Calculated properties

Task: estimate the r²SCAN result for VS (Pmmn).
Answer: E_form -1.21 eV/atom
In the lab, VS (B8, P63/mmc) shows a formation enthalpy of -188 kJ/mol (298 K).

Q: What does r²SCAN give for SrTaCu₂As₃ (P2₁/c, monoclinic)?
A: The computed smallest valence-to-conduction band separation at the same k-point is 0.44 eV.

Q: What does r2SCAN+rVV10 give for Hg₅GaP₂O (P4/nmm, tetragonal)?
A: The E_form is -0.18 eV/atom.

Task: estimate the HSE result for Cu₁₅O₁₂(AsO₄)₂ (P-1, triclinic).
Answer: computed E_gap 1.86 eV

Q: What does r²SCAN give for gallium sesquioxide (Cc, monoclinic)?
A: The shear modulus μ is 30 GPa and the E-modulus is 79 GPa.
In the lab, Ga2O3 (β, C2/m) shows a shear modulus of 88 GPa (Voigt average from measured single-crystal stiffnesses) and a Young's modulus of 228 GPa (Voigt average from measured single-crystal stiffnesses).

Q: What does r2SCAN+U+rVV10 give for NiCo2SnO6 (R3)?
A: The ρ_calc is 6.62 g/cm³ and the energy relative to the most stable decomposition products is 66 meV atom⁻¹.

Q: What does r²SCAN give for CaNi₃Se₄ (Imm2, orthorhombic)?
A: The ρ_calc is 5.92 g/cm³, the energy relative to the most stable decomposition products is 45 meV atom⁻¹, the cohesive energy is 4.07 eV/atom and the density of states at the Fermi energy is 0.06 per eV per atom.

Task: estimate the PBEsol+DMFT at 600 K with a fixed double counting result for Cu3Ni2Al3S8 (P1) (double counting: fixed, bands: pbesol, kelvin: 600).
Answer: spectral weight on magnetic ions normalised to the total at the poorer edge of the DMFT energy gap, assigned 0 if there is no gap or a broad band sets it 0.00 %